CuAl2Se3I (Cm) by r2SCAN+rVV10 → volume 24.9 Å³/atom